Calculated properties

compound  system  theory  remark  result
a-InGaZnO4 at a low density of 4.75 g/cm³  Zn atom (bonded to 4 O at 1.91 to 2.25 Å), melt-quench model no. 8, without defects  r2SCAN with semicore states  such values missed their lab check; a learned potential made the glass  ⁶⁷Zn NMR quadrupolar coupling parameter C_Q 33.9 MHz
a-InGaZnO (In:Ga:Zn = 5:1:6)  Zn atom (bonded to 4 O; 3.50 Å from the defect) at an O vacancy holding two H (charge 0; as two H on metals; the missing O was bonded to 2 In and 1 Ga; nearest metals Ga at 1.8 Å, In at 2.1 Å, Zn at 3.0 Å, In at 3.2 Å and Zn at 3.4 Å)  DFT (r2SCAN)  such values missed their lab check; a learned potential made the glass; includes a lasting rearrangement of the glass  ⁶⁷Zn NMR quadrupolar coupling parameter C_Q -19.8 MHz; EFG asymmetry parameter η 0.08
a-InGaZnO (In:Ga:Zn = 4:2:3)  Zn atom (bonded to 4 O; 3.48 Å from the defect) at an O vacancy holding two H (charge +2; as one H on metal and a hydroxyl; the missing O was bonded to 3 In and 1 Zn; nearest metals In at 2.0 Å, Zn at 2.1 Å, In at 2.3 Å, In at 2.7 Å and Ga at 3.1 Å)  DFT (r2SCAN)  such values missed their lab check; a learned potential made the glass  ⁶⁷Zn NMR quadrupolar coupling parameter C_Q 24.6 MHz; EFG asymmetry parameter η 0.69
a-InGaZnO (In:Ga:Zn = 3:2:1)  Zn atom (bonded to 4 O at 1.90 to 2.07 Å), melt-quench model no. 1, without defects  LAK on r2SCAN geometries  such values missed their lab check; a learned potential made the glass  ⁶⁷Zn NMR quadrupolar coupling parameter C_Q 19.7 MHz
a-InGaZnO (In:Ga:Zn = 3:1:2)  Zn atom (bonded to 4 O at 1.90 to 2.03 Å), melt-quench model no. 1, without defects  HSE06 on r2SCAN geometries  such values missed their lab check; a learned potential made the glass  ⁶⁷Zn NMR quadrupolar coupling parameter C_Q 35.1 MHz
a-InGaZnO (In:Ga:Zn = 1:1:4)  Zn atom (bonded to 4 O; 2.55 Å from the defect) at interstitial H (charge +1; as a hydroxyl; nearest metals Zn at 2.3 Å, Zn at 2.5 Å, Zn at 2.5 Å, In at 2.6 Å and Ga at 2.7 Å)  HSE06 on r2SCAN geometries  such values missed their lab check; a learned potential made the glass; the sign means little, as η is near 1  ⁶⁷Zn NMR quadrupolar coupling parameter C_Q -15.7 MHz
amorphous In-Zn oxide (In:Zn = 1:3)  Zn atom (bonded to 4 O; 2.81 Å from the defect) at an O vacancy (charge +2; the missing O was bonded to 4 Zn; nearest metals Zn at 2.4 Å, Zn at 2.5 Å, Zn at 2.5 Å, Zn at 2.6 Å and Zn at 2.8 Å)  DFT (r2SCAN)  such values missed their lab check; a learned potential made the glass; the sign means little, as η is near 1  ⁶⁷Zn NMR quadrupolar coupling parameter C_Q -21.0 MHz; EFG asymmetry parameter η 0.98
a-InGaZnO (In:Ga:Zn = 1:3:6)  Zn atom (bonded to 5 O; 3.34 Å from the defect) at interstitial H (charge -1; as H on metal; nearest metals Zn at 1.6 Å, Zn at 1.7 Å, Ga at 2.3 Å, Zn at 2.8 Å and In at 3.1 Å)  LAK on r2SCAN geometries  such values missed their lab check; a learned potential made the glass; usually not the lowest form at this charge  ⁶⁷Zn NMR quadrupolar coupling parameter C_Q -13.1 MHz
gallium zinc oxide (amorphous, 1 Ga per 1 Zn)  Zn atom (bonded to 4 O at 1.87 to 2.11 Å), melt-quench model no. 2, without defects  r2SCAN with semicore states  such values missed their lab check; a learned potential made the glass  ⁶⁷Zn NMR quadrupolar coupling parameter C_Q -26.3 MHz
a-InGaZnO (In:Ga:Zn = 1:3:2)  Zn atom (bonded to 5 O; to 4 O without the defect; 3.91 Å from the defect) at an O vacancy (charge 0; the missing O was bonded to 1 In, 1 Ga and 1 Zn; nearest metals Zn at 1.5 Å, Ga at 1.6 Å, In at 2.5 Å, Ga at 3.1 Å and Ga at 3.1 Å)  HSE06 on r2SCAN geometries  such values missed their lab check; a learned potential made the glass; the sign means little, as η is near 1  ⁶⁷Zn NMR quadrupolar coupling parameter C_Q -10.4 MHz
a-InGaZnO (In:Ga:Zn = 2:2:1)  Zn atom (bonded to 4 O at 1.93 to 2.09 Å), melt-quench model no. 7, without defects  DFT (r2SCAN)  such values missed their lab check; a learned potential made the glass  ⁶⁷Zn NMR quadrupolar coupling parameter C_Q -18.6 MHz; EFG asymmetry parameter η 0.64
a-InGaZnO (In:Ga:Zn = 1:1:2)  Zn atom (bonded to 4 O; 3.67 Å from the defect) at an O vacancy (charge 0; the missing O was bonded to 1 In and 3 Zn; nearest metals In at 1.6 Å, Zn at 1.8 Å, Zn at 2.3 Å, Zn at 2.4 Å and Ga at 3.6 Å)  HSE06 on r2SCAN geometries  such values missed their lab check; a learned potential made the glass  ⁶⁷Zn NMR quadrupolar coupling parameter C_Q -19.7 MHz
amorphous Ga-Zn oxide (Ga:Zn = 1:5)  Zn atom (bonded to 3 O; to 4 O without the defect; 1.73 Å from the defect) at an O vacancy (charge 0; the missing O was bonded to 4 Zn; nearest metals Zn at 1.6 Å, Zn at 1.7 Å, Zn at 1.7 Å, Zn at 1.9 Å and Zn at 3.7 Å)  HSE06 on r2SCAN geometries  such values missed their lab check; a learned potential made the glass  ⁶⁷Zn NMR quadrupolar coupling parameter C_Q 18.7 MHz
a-InGaZnO (In:Ga:Zn = 2:1:2)  Zn atom (bonded to 5 O at 1.90 to 2.29 Å), melt-quench model no. 4, without defects  LAK on r2SCAN geometries  such values missed their lab check; a learned potential made the glass  ⁶⁷Zn NMR quadrupolar coupling parameter C_Q 15.3 MHz
indium zinc oxide (amorphous, 1 In per 2 Zn)  Zn atom (bonded to 4 O; 2.79 Å from the defect) at interstitial H (charge -1; as H on metal; nearest metals Zn at 1.6 Å, In at 1.9 Å, Zn at 2.7 Å, Zn at 2.8 Å and Zn at 2.8 Å)  LAK on r2SCAN geometries  such values missed their lab check; a learned potential made the glass; the structure isn't a minimum in HSE06; usually not the lowest form at this charge  ⁶⁷Zn NMR quadrupolar coupling parameter C_Q -18.4 MHz
a-InGaZnO (In:Ga:Zn = 2:1:3)  Zn atom (bonded to 4 O; 2.39 Å from the defect) at an O vacancy (charge 0; the missing O was bonded to 1 In, 1 Ga and 2 Zn; nearest metals Zn at 1.7 Å, In at 1.7 Å, Ga at 2.0 Å, Zn at 2.4 Å and Zn at 3.5 Å)  HSE06 on r2SCAN geometries  such values missed their lab check; a learned potential made the glass; it may ionize in a larger cell; includes a lasting rearrangement of the glass; the sign means little, as η is near 1  ⁶⁷Zn NMR quadrupolar coupling parameter C_Q -17.1 MHz
indium zinc oxide (amorphous, 1 In per 1 Zn)  Zn atom (bonded to 5 O at 1.91 to 2.50 Å), melt-quench model no. 4, without defects  r2SCAN with semicore states  such values missed their lab check; a learned potential made the glass  ⁶⁷Zn NMR quadrupolar coupling parameter C_Q -26.2 MHz